Simulation summary

crystal; theory; remark; ETS − EIS, with the adsorbed reactant as initial state [eV]
reaction SiH2Br* → SiH2* + Br* on Si-terminated ZrSi2(021) (axes c < a < b); rev-vdW-DF2; this method missed its lab check; 0.38